We ran rev-vdW-DF2//PBE0-D3(BJ) on the gas-phase reaction Ir(MeCp)(cod) → Ir(cyclo[CH2CH2CHCHCH2CHCHCH])(MeCp) + H (cod: 1,5-cyclooctadiene) (remark: not checked against measurements) and found that its reaction enthalpy at 298 K is 371.3 kJ/mol. We ran r2SCAN-D4//ωB97X-D3(BJ) on the exchange reaction SiF4(g) + AlCl3(g) → SiClF3(g) + AlCl2F(g) (remark: not checked against measurements) and found that its enthalpy of reaction at 298 K is 30.7 kJ/mol. We ran CCSD(T)//PBE0-D3(BJ) on the gas-phase reaction Co(MeCp)2 + H2 → Co(MeCp)H + MeCpH (remark: not checked against measurements; a ground state's spin is unsure; a large T1 diagnostic) and found that its reaction enthalpy at 298 K is 221.8 kJ/mol. When the reaction HfCl4(g) + SiH2Cl2(g) → Hf(SiHCl2)Cl3(g) + HCl(g) is calculated with PBE0-D3(BJ)//ωB97X-D3(BJ) (remark: not checked against measurements), the enthalpy of reaction at 298 K is 185.5 kJ/mol. When the reaction MoBr4(g) + Si2H6(g) → Mo(SiH3)Br3(g) + SiH3Br(g) is calculated with r2SCAN-D4//ωB97X-D3(BJ) (remark: not checked against measurements), the enthalpy of reaction at 298 K is 16.8 kJ/mol. We ran PBE0-D3(BJ)//ωB97X-D3(BJ) on the oxidative addition W(CO)5(g) + HI(g) → WHI(CO)5(g) (remark: the same calculation in ωB97M-V missed its lab check on transition metals' reaction enthalpies) and found that its enthalpy of reaction at 298 K is -126.3 kJ/mol. When the gas-phase abstraction MoH2Cp2 + H → MoHCp2 + H2 is calculated with ωB97M-V//ωB97X-D3(BJ) (remark: this method missed its lab check on transition metals' reaction enthalpies), the enthalpy of reaction at 298 K is -154.5 kJ/mol, the ΔG_r at 1 bar and 100 °C is -164.2 kJ/mol, the ΔG_r at 1 bar and 200 °C is -166.6 kJ/mol, the ΔG_r at 1 bar and 300 °C is -168.9 kJ/mol and the ΔG_r at 1 bar and 400 °C is -171.1 kJ/mol. We ran PBE0-D3(BJ)//ωB97X-D3(BJ) (ωB97X-V for some structures) on the gas-phase oxidative addition Ru(cymene) + SiH4 → RuH(cymene)(SiH3) (cymene: p-cymene) (remark: the same calculation in ωB97M-V missed its lab check on transition metals' reaction enthalpies) and found that its enthalpy of reaction at 298 K is -238.0 kJ/mol.